Computed values

C6H4Br2O2Se (Pc), at 0.5 GPa by MS-B86bl (remark: doubtful) -> mh* (harmonic average over directions) 4.718 mₑ